Calculations on OSr4Te3 in Pm-3m with DFT-PBEsol (remark: doubtful: the cell and its end members may not have kept one structure) yield a formation energy referenced to the Fm-3m phases of SrO and SrTe of 357.7 meV/atom. With DFT-PBEsol, we obtain for OSr2Te in P4/mmm (remark: doubtful: the cell and its end members may not have kept one structure) a formation energy referenced to the Fm-3m phases of SrO and SrTe of 593.9 meV/atom.